Within r2SCAN, monoclinic La₆Ru₂Zn (C2/m, No. 12) is found to have a colour CIELAB (L*) of 81, a colour CIELAB (a*) of 0.00, a colour CIELAB (b*) of 0.00 and a colour CIELAB (C*) of 0.00. tetragonal CaMg₄Pd₅ (P4/mmm, No. 123) was studied in r2SCAN, where its colour CIELAB (L*) equals 85, its colour CIELAB (a*) equals 0.00, its colour CIELAB (b*) equals 8 and its colour CIELAB (C*) equals 8. Within r2SCAN, monoclinic Mg₃Pt₄Si₂ (C2/m, No. 12) is found to have a colour CIELAB (L*) of 84, a colour CIELAB (a*) of 0.00, a colour CIELAB (b*) of 6 and a colour CIELAB (C*) of 6. rhombohedral Y₈Sb₃Te₄S (R3̄m, No. 166) was studied in r2SCAN+rVV10, where its colour CIELAB (L*) equals 60, its colour CIELAB (a*) equals -3, its colour CIELAB (b*) equals -3 and its colour CIELAB (C*) equals 4. Within r2SCAN, hexagonal ScAuIn (P6₃/mmc, No. 194) is found to have a colour CIELAB (L*) of 80, a colour CIELAB (a*) of -2, a colour CIELAB (b*) of 7 and a colour CIELAB (C*) of 7. Within r2SCAN, tetragonal YNb₂Ga₂ (I4/mmm, No. 139) is found to have a colour CIELAB (L*) of 75, a colour CIELAB (a*) of -3, a colour CIELAB (b*) of -5 and a colour CIELAB (C*) of 6. Within r2SCAN, orthorhombic Ca₃Ga₈ (Immm, No. 71) is found to have a colour CIELAB (L*) of 80, a colour CIELAB (a*) of 1, a colour CIELAB (b*) of 1 and a colour CIELAB (C*) of 1. YNi4Pt (F-43m) was studied in r2SCAN, where its colour CIELAB (L*) equals 82, its colour CIELAB (a*) equals 0.00, its colour CIELAB (b*) equals 0.00 and its colour CIELAB (C*) equals 0.00. tetragonal Ni₅ZnGa₄ (P4/mmm, No. 123) was studied in r2SCAN, where its colour CIELAB (L*) equals 71, its colour CIELAB (a*) equals -1, its colour CIELAB (b*) equals 1 and its colour CIELAB (C*) equals 2. Hf3CP2 (P-3m1) was studied in r2SCAN, where its colour CIELAB (L*) equals 65, its colour CIELAB (a*) equals 3, its colour CIELAB (b*) equals -3 and its colour CIELAB (C*) equals 4. tetragonal Li₂MgPd₂ZnGa₂ (P4̄m2, No. 115) was studied in r2SCAN, where its colour CIELAB (L*) equals 84, its colour CIELAB (a*) equals 12, its colour CIELAB (b*) equals 25 and its colour CIELAB (C*) equals 28. ScZn11 (I41/amd) was studied in r2SCAN, where its colour CIELAB (L*) equals 86, its colour CIELAB (a*) equals -2, its colour CIELAB (b*) equals -1 and its colour CIELAB (C*) equals 2. Within r2SCAN, tetragonal SrSc₄Ni₅ (P4/mmm, No. 123) is found to have a colour CIELAB (L*) of 70, a colour CIELAB (a*) of 5, a colour CIELAB (b*) of 2 and a colour CIELAB (C*) of 6. cubic Cu₆ZnO₈ (Fm3̄m, No. 225) was studied in r2SCAN, where its colour CIELAB (L*) equals 60, its colour CIELAB (a*) equals -2, its colour CIELAB (b*) equals -5 and its colour CIELAB (C*) equals 6. Within r2SCAN, monoclinic WRh₂Pt₂ (C2/m, No. 12) is found to have a colour CIELAB (L*) of 86, a colour CIELAB (a*) of -2, a colour CIELAB (b*) of 0.00 and a colour CIELAB (C*) of 2. tetragonal ZrRhAuZn (I4̄m2, No. 119) was studied in r2SCAN, where its colour CIELAB (L*) equals 79, its colour CIELAB (a*) equals -1, its colour CIELAB (b*) equals 6 and its colour CIELAB (C*) equals 6. tetragonal Cu₂SiTe₄ (I4̄2m, No. 121) was studied in r2SCAN+rVV10, where its colour CIELAB (L*) equals 49, its colour CIELAB (a*) equals -6, its colour CIELAB (b*) equals -7 and its colour CIELAB (C*) equals 9. tetragonal Pu₂Ti₂O₅Se₂ (I4/mmm, No. 139) was studied in r2SCAN, where its colour CIELAB (L*) equals 53, its colour CIELAB (a*) equals 2, its colour CIELAB (b*) equals -4 and its colour CIELAB (C*) equals 5. Within r2SCAN, Ba2Sr (Immm) is found to have a colour CIELAB (L*) of 79, a colour CIELAB (a*) of 0.00, a colour CIELAB (b*) of 8 and a colour CIELAB (C*) of 8. Within r2SCAN, monoclinic Y₃Au₃Al₈ (C2/m, No. 12) is found to have a colour CIELAB (L*) of 80, a colour CIELAB (a*) of -1, a colour CIELAB (b*) of 1 and a colour CIELAB (C*) of 1. orthorhombic Rh₃CuB₂ (Ibam, No. 72) was studied in r2SCAN, where its colour CIELAB (L*) equals 77, its colour CIELAB (a*) equals 2, its colour CIELAB (b*) equals 6 and its colour CIELAB (C*) equals 6. 1T-tantalum disulfide was studied in r2SCAN+rVV10, where its colour CIELAB (L*) equals 70, its colour CIELAB (a*) equals -3, its colour CIELAB (b*) equals 21 and its colour CIELAB (C*) equals 21. Within r2SCAN, Mg2Ni3In3 (P63/mcm) is found to have a colour CIELAB (L*) of 80, a colour CIELAB (a*) of 7, a colour CIELAB (b*) of -2 and a colour CIELAB (C*) of 7. tetragonal ScMgIn₂ (P4/mmm, No. 123) was studied in r2SCAN, where its colour CIELAB (L*) equals 83, its colour CIELAB (a*) equals -2, its colour CIELAB (b*) equals 5 and its colour CIELAB (C*) equals 6. Within r2SCAN, tetragonal Ti₄Rh₄Pt₅ (I4/m, No. 87) is found to have a colour CIELAB (L*) of 82, a colour CIELAB (a*) of 1, a colour CIELAB (b*) of -3 and a colour CIELAB (C*) of 3. monoclinic Pd₃Ag₂Se₂ (C2/m, No. 12) was studied in r2SCAN, where its colour CIELAB (L*) equals 75, its colour CIELAB (a*) equals 3, its colour CIELAB (b*) equals 9 and its colour CIELAB (C*) equals 10. monoclinic Y₆SnGe₂Se₃ (C2/m, No. 12) was studied in r2SCAN+rVV10, where its colour CIELAB (L*) equals 66, its colour CIELAB (a*) equals -1, its colour CIELAB (b*) equals 1 and its colour CIELAB (C*) equals 2. Within r2SCAN, cubic YCu₄Sn (F4̄3m, No. 216) is found to have a colour CIELAB (L*) of 88, a colour CIELAB (a*) of -1, a colour CIELAB (b*) of 7 and a colour CIELAB (C*) of 7. Within r2SCAN, Y3Au2Zn3 (Cmcm) is found to have a colour CIELAB (L*) of 82, a colour CIELAB (a*) of 0.00, a colour CIELAB (b*) of 15 and a colour CIELAB (C*) of 16. Within r2SCAN, Chevrel phase CaMo₆S₈ is found to have a colour CIELAB (L*) of 73, a colour CIELAB (a*) of -3, a colour CIELAB (b*) of 7 and a colour CIELAB (C*) of 8. Within r2SCAN, orthorhombic Ti₃Nb₂B₆ (Cmmm, No. 65) is found to have a colour CIELAB (L*) of 75, a colour CIELAB (a*) of 4, a colour CIELAB (b*) of 1 and a colour CIELAB (C*) of 4. Ti2MoAl (Fm-3m) was studied in r2SCAN, where its colour CIELAB (L*) equals 79, its colour CIELAB (a*) equals -1, its colour CIELAB (b*) equals 1 and its colour CIELAB (C*) equals 1.